{"formula": "InGaSSe", "sg": "Cm", "xc": "r²SCAN+D3(BJ)", "hole effective mass (harmonic mean over directions) [m0]": 0.350}